r2SCAN on HSE06 geometries predicts that a complex of C-site F and a F interstitial defect (F_C–F_i) in 4H-SiC [P63mc, no. 186] (4H polytype, charge +1, spin 1/2, on the quasi-cubic site of C, about C1 symmetry, nucleus: F with 2 Si at 1.76 to 1.82 Å, part of the defect, 1.82 Å from the atom with the most spin) (remark: probably depends on the cell's size) has an integrated spin magnetization in the atom's Voronoi volume of 0.030 electrons.

PBEsol on HSE06 geometries predicts that a complex of N-site O and a N-site vacancy (ON–VN) in β-Si3N4 (charge -1, spin 1/2, on the N site with 3 Si at a mean 1.73 Å and the N site with 3 Si at a mean 1.74 Å, about Cs symmetry, nucleus: Si with 4 N at 1.72 to 1.75 Å, 3.14 Å from the atom with the most spin, mean of 2 alike) has an integrated spin magnetization in the atom's Voronoi volume of 0.004 electrons.

PBEsol on HSE06 geometries gives a divacancy (V2) (VGe–VGe) in diamond-cubic Ge (at the measured lattice, charge -2, spin 1, about C2h symmetry, nucleus: Ge with 4 Ge at 2.45 to 2.52 Å, 2.52 Å from the atom with the most spin, mean of 4 alike) (remark: the ground state is unsure; probably depends on the cell's size) an integrated spin magnetization in the atom's Voronoi volume of 0.035 electrons.

r2SCAN on HSE06 geometries gives a Mn interstitial defect (Mn_i) in diamond cubic Si (charge 0, spin 3/2, about C3v symmetry, nucleus: Si with 4 Si at 2.35 to 2.36 Å, 5.94 Å from the atom with the most spin, mean of 3 alike) an integrated spin magnetization in the atom's Voronoi volume of 0.000 electrons.

DD-PBE0 on HSE06 geometries gives N on O's site in HfSiO4 [I41/amd] (charge 0, spin 1/2, about Cs symmetry, nucleus: Hf with 7 O at 2.10 to 2.29 Å and 1 N at 2.16 Å, 2.16 Å from the atom with the most spin) an integrated spin magnetization in the atom's Voronoi volume of -0.002 electrons.

HSE predicts that a complex of a N-on-O antisite and a H interstitial defect (N_O–H_i) in Si2N2O [Cmc21, no. 36] (charge -1, spin 1/2, about Cs symmetry, nucleus: Si with 4 N at 1.70 to 1.82 Å, with the most spin, mean of 2 alike) (remark: this charge is never the stable one) has an integrated spin magnetization in the atom's Voronoi volume of 0.227 electrons, an atomic s spin population ρs (PAW sphere) of 0.011 electrons, a l = 1 component of the spin population in the atom's PAW sphere of 0.046 electrons and a d-orbital spin population in the atom's PAW sphere of 0.025 electrons.

PBEsol on HSE06 geometries predicts that a vacancy of Ge next to a vacancy of Si in zinc-blende SiGe [F-43m] (an ordered alloy, charge -3, spin 1/2, about C1 symmetry, nucleus: Si with 4 Ge at 2.41 to 2.45 Å, 5.69 Å from the atom with the most spin) (remark: sensitive to the k-mesh) has an integrated spin magnetization in the atom's Voronoi volume of 0.037 electrons.

PBEsol on HSE06 geometries gives a complex of Hf-site Ti and an O-site vacancy (TiHf–VO) in monoclinic HfO2 [P21/c, no. 14] (charge 0, spin 1, on the O site with 3 Hf at a mean 2.08 Å, about C1 symmetry, nucleus: Hf with 7 O at 2.05 to 2.25 Å, 6.19 Å from the atom with the most spin) an integrated spin magnetization in the atom's Voronoi volume of 0.004 electrons.

r2SCAN on HSE06 geometries predicts that Al on Si's site next to interstitial F in alpha-quartz SiO2 [P3221] (charge -1, spin 1/2, about C1 symmetry, nucleus: Si with 4 O at 1.59 to 1.62 Å, 3.14 Å from the atom with the most spin) has an integrated spin magnetization in the atom's Voronoi volume of -0.001 electrons.

HSE gives Zn on Al's site in α-Al2O3 [R-3c] (charge 0, spin 1/2, about C1 symmetry, nucleus: Al with 6 O at 1.85 to 1.96 Å, 1.89 Å from the atom with the most spin) an integrated spin magnetization in the atom's Voronoi volume of -0.003 electrons, an atomic s spin population ρs (PAW sphere) of -0.001 electrons, a l = 1 component of the spin population in the atom's PAW sphere of -0.002 electrons and a d-orbital spin population in the atom's PAW sphere of -0.001 electrons.

HSE gives a Ga-site vacancy (VGa) in cubic GaAs (charge 0, spin 3/2, about C3v symmetry, nucleus: As with 3 Ga at 2.45 to 2.46 Å, 3.85 Å from the atom with the most spin, mean of 3 alike) an integrated spin magnetization in the atom's Voronoi volume of 0.416 electrons, an atomic s spin population ρs (PAW sphere) of 0.021 electrons and a l = 1 component of the spin population in the atom's PAW sphere of 0.209 electrons.

DD-PBE0 on HSE06 geometries gives a Ga-site vacancy (VGa) in zinc-blende GaP [F-43m, no. 216] (charge -1, spin 1, about C3v symmetry, nucleus: Ga with 4 P at 2.36 to 2.39 Å, 2.36 Å from the atom with the most spin, mean of 6 alike) an integrated spin magnetization in the atom's Voronoi volume of 0.018 electrons.

r2SCAN on HSE06 geometries gives a substitutional Al dopant (AlC) in cubic diamond (C) (charge +1, spin 1, about C3v symmetry, nucleus: C with 3 C at 1.51 Å and 1 Al at 1.76 Å, 2.93 Å from the atom with the most spin) (remark: probably depends on the cell's size) an integrated spin magnetization in the atom's Voronoi volume of 0.007 electrons.

HSE gives Hf-site Sb (SbHf) in HfZrO4 [Pc, no. 7] (polar orthorhombic phase, Hf and Zr in alternate (001) planes, charge -2, spin 1/2, about C1 symmetry, nucleus: Zr with 7 O at 2.13 to 2.35 Å, with the most spin) (remark: this charge is never the stable one; a lower, rearranged state exists) an integrated spin magnetization in the atom's Voronoi volume of 0.294 electrons, an atomic s spin population ρs (PAW sphere) of 0.024 electrons, a d-orbital spin population in the atom's PAW sphere of 0.213 electrons and a f component of the site's PAW-sphere spin magnetisation of 0.001 electrons.

PBEsol on HSE06 geometries gives a complex of O-site F and a Ga-site vacancy (FO–VGa) in monoclinic Ga2O3 (charge -1, spin 1/2, on the Ga site with 4 O at a mean 1.84 Å and the O site with 3 Ga at a mean 1.91 Å, about Cs symmetry, nucleus: F with 2 Ga at 1.95 to 1.96 Å, part of the defect, 6.31 Å from the atom with the most spin) an integrated spin magnetization in the atom's Voronoi volume of 0.000 electrons.